Crystal & Symmetry & Method & net magnetization [Bohr magnetons per atom] & experimental value \\
\hline
Rb2CaPu3O12 & C2 & r2SCAN & 0.0 & - \\
Co2AsP & Pmc21 & r2SCAN & 0.2 & - \\
BaMn$_{3}$B$_{4}$O$_{12}$ & R32, rhombohedral & r2SCAN+U & 0.6 & - \\
ε-Fe$_{2}$N & - & r2SCAN & 0.6 & Fe2N (ζ, Pbcn): saturation moment per atom 0.033 μB (0 K) \\
Sn$_{4}$CoMn & I4/m, tetragonal & r2SCAN & 0.2 & - \\
Sn$_{2}$CuLa$_{6}$ & P-62m, hexagonal & r2SCAN & 0.2 & - \\
Al$_{3}$ZnSc$_{12}$ & P4/mmm, tetragonal & r2SCAN & 0.4 & - \\
Fe$_{4}$OF$_{7}$ & P2$_{1}$, monoclinic & r2SCAN+U & 0.0 & - \\
AlMnCrW & F-43m, cubic & r2SCAN & 0.5 & - \\
Ni$_{5}$FeO$_{10}$B$_{2}$ & Pmc2$_{1}$, orthorhombic & r2SCAN+U & 0.0 & - \\
MnHgGeS$_{3}$ & Cmcm, orthorhombic & r2SCAN & 0.0 & - \\
Pt$_{4}$CoV$_{5}$ & P4/mmm, tetragonal & r2SCAN & 0.0 & - \\